DFT results

In3NAsSb in Imm2, Cd substituting for In (site 1 of 3), 1 in 15
functional: GGA-PBEsol
remark: doubtful: it relaxed to a cell whose proportions differ from the given one's by over 8%
substitution energy E_sub: -0.20 eV

Ti2RuAu in P4/mmm, Ta substituting for Ti, 1 in 16
functional: GGA-PBEsol
substitution energy E_sub: 0.68 eV

wolframite-type scandium tantalate in P2/c, no. 13, Lu_{Ta}, 1 in 4
functional: r²SCAN
substitution energy E_sub: 4.40 eV

Hf2NbC3 in P-3m1, Ti substituting for Nb, 1 in 4
functional: LDA
remark: doubtful: it includes the strain energy of another functional's geometry
substitution energy E_sub: -0.50 eV

tetragonal AgCu2PS4 in I-42m, no. 121, Mn_{Cu}, 1 in 8
functional: vdW-DF-cx
remark: doubtful: it includes the strain energy of another functional's geometry
substitution energy E_sub: 0.45 eV

monoclinic FeRhCo2N in P2/m, no. 10, C_{N}, 1 in 6
functional: HSE06
remark: doubtful: it includes the strain energy of another functional's geometry
substitution energy E_sub: 0.96 eV

monoclinic Cd3Zn2S3Te2 in Cm, no. 8, Ga_{Cd} (site 3 of 3), 1 in 9
functional: SevenNet-l3i5 (machine-learned potential)
substitution energy E_sub: 0.42 eV

In2ZrSe3 in P21/m, As substituting for Se (3-fold site), 1 in 12
functional: vdW-DF-cx
remark: doubtful: it includes the strain energy of another functional's geometry
substitution energy E_sub: 1.06 eV